First-principles data

formula & symmetry & case & theory & ground-state q_Bader(P) [e] & change in P Bader charge relative to the perfect crystal [e] \\
\hline
zinc-blende InP & F-43m & Si on In's site next to a vacancy of In, charge -2, atom: P with 1 Si at 2.23 Å and 2 In at 2.58 Å, 2.2 Å from the defect & r2SCAN & -0.92 & -0.10 \\